Simulation summary

TaRhGe [P-6m2, No. 187]
functional: r²SCAN
volume per atom: 15 Å³/atom